- Zr3N2S2Cl2 (#164): r2SCAN+rVV10 volume 19.3 A^3/atom
- Li2BeCl4 (#40): PBE magnetic moment 0.00 μ_B/atom